Within DFT-PBEsol, Pb2GeSiO8 [C2/m] is found to have a formation enthalpy of -1.42 eV atom⁻¹.
antifluorite dilithium oxide (+0.5% [001] uniaxial strain) was studied in DFT-PBEsol, where its strain energy per atom equals 0.039 meV per atom and its stress along the uniaxial loading direction (positive for tension) equals 1.022 GPa.